With HSE06 hybrid DFT, we obtain for N3≡Si• + SH near the polar-face Si<sub>3</sub>N<sub>4</sub>/GaN interface (N-face (000-1) GaN/a-Si<sub>3</sub>N<sub>4</sub> interface 2, 1.0 Å into the Si<sub>3</sub>N<sub>4</sub>) (remark: one site in one model; a metastable level; the glass itself may hold the carrier; a lower structure may be missing; the passivant also bonds to other atoms; the passivant doesn't stay bonded at the defect; the defect moves or rebonds away from this site; this method missed its lab check) a transition level above valence band of GaN (+3/+2) of 0.52 eV. With HISS, we obtain for interstitial O near the interface of SiO2 on GaN(1-100) (0.7 Å into the amorphous SiO2 from interface 1, bonded to 2 Ga + 1 Si at charge +2, bonded to 1 Ga + 1 Si at charge -2) (remark: one site in one model; includes a wider rearrangement of the stack; the defect moves or rebonds away from this site; the same calculation in HSE06 missed its lab check) a transition level above valence band of GaN (+2/+1) of 1.36 eV and a transition level above valence band of GaN (+1/0) of 1.33 eV. With HISS, we obtain for N-vacancy defect near the interface between Al<sub>2</sub>SiO<sub>5</sub> and GaN(0001) (depth 1.5 Å in GaN, interface 1 = Ga-polar (0001) GaN meeting Al<sub>2</sub>SiO<sub>5</sub>, 4 Ga nearest neighbours) (remark: one site in one model; the defect moves or rebonds away from this site; the same calculation in HSE06 missed its lab check) a transition level above valence band of GaN (+1/-1) of 3.61 eV. With r2SCAN meta-GGA, we obtain for substitutional C on the N site near the interface of Al<sub>2</sub>O<sub>3</sub> on GaN(0001) (depth 1.5 Å in the GaN, Ga-polar (0001) face against Al<sub>2</sub>O<sub>3</sub>, interface 1) (remark: one site in one model; one charge is only metastable; includes a wider rearrangement of the stack; its depth differs with its charge; the same calculation in HSE06 missed its lab check) a transition level above valence band of GaN (+4/+3) of -0.47 eV. With TASK, we obtain for an O vacancy with added H near the interface of HfO2 on GaN(0001) (0.8 Å into the amorphous HfO2 from interface 1, the Ga face, (0001), of GaN against HfO2) (remark: one site in one model; one charge is only metastable; includes a wider rearrangement of the stack; the same calculation in HSE06 missed its lab check) a transition level above valence band of GaN (+1/0) of 4.15 eV and a transition level above valence band of GaN (+1/-1) of 3.20 eV. Calculations on an Al vacancy near the pseudomorphic Al<sub>0.5</sub>Ga<sub>0.5</sub>N/GaN(0001) interface (interface 1 (Ga-polar (0001) GaN vs Al<sub>0.5</sub>Ga<sub>0.5</sub>N), 1.6 Å into Al<sub>0.5</sub>Ga<sub>0.5</sub>N, 4 N nearest neighbours) with TASK (remark: one site in one model; the same calculation in HSE06 missed its lab check) yield a transition level above valence band of GaN (0/-1) of 0.85 eV, a transition level above valence band of GaN (-1/-2) of 1.28 eV and a transition level above valence band of GaN (-2/-3) of 1.66 eV. With HISS, we obtain for an Al vacancy near the pseudomorphic Al<sub>0.25</sub>Ga<sub>0.75</sub>N/GaN(0001) interface (GaN (000-1) N-face against Al<sub>0.25</sub>Ga<sub>0.75</sub>N, interface 2, 1.0 Å into Al<sub>0.25</sub>Ga<sub>0.75</sub>N, site bonded to 4 N) (remark: one site in one model; the defect moves or rebonds away from this site; the same calculation in HSE06 missed its lab check) a transition level above valence band of GaN (+4/+3) of 0.22 eV and a transition level above valence band of GaN (+3/0) of 1.09 eV.